Simulation summary

Ag2GeSSe2 (space group Cmc2_1, orthorhombic) by sX-LDA => calculated minimum direct energy gap 1.182 eV
MnRhGa (space group Pnma) by HSE06 hybrid DFT (remark: not the ground state) => density of states within about 0.4 eV of the Fermi energy 0.374 states/eV per atom, spin polarisation of the electronic states near the Fermi level -3.68 %, largest atomic spin magnetic moment 4.023 μB
Sc8C2N2Se3S (space group C2/m, monoclinic), -4.5% (001) biaxial strain by WC => calculated bandgap 0.0 eV
Ga2IBr (space group C2/m), -2.4% biaxial strain in the (001) plane by r2SCAN+D3(BJ) => V/N 33 Å3/atom
RbK2Cu3P2 (space group R-3m, rhombohedral), +2.25% [11-20] uniaxial strain by DFT (PBEsol) => V/N 23 Å3/atom
Si3CoPt4 (space group C2/m, monoclinic) by PET-OMat-S (machine-learned potential) => shear modulus (VRH average) 55.02 GPa, polycrystalline Young's modulus (Hill) 148.6 GPa, Poisson's ratio from the Hill-averaged bulk and shear moduli 0.350, polycrystalline longitudinal sound velocity 4.230 km/s, transverse sound velocity v_t of the polycrystalline aggregate 2.033 km/s, elastic-constant Debye temperature T_D 279.7 K
TaRhCoPt (space group Pmmm), -0.5% uniaxial strain along [001] by DFT (PBEsol) => unit-cell parameter a 3.743 Å, lattice constant b 3.828 Å, c-axis length 3.844 Å, D_calc 16.22 g/cm^3, mean nearest-neighbour distance 2.677 Å, minimum distance from Ta to its nearest neighbors 2.677 Å
RbBr (space group R3m), on the lattice of RbCl by SOGGA => m_e* 0.35 m_0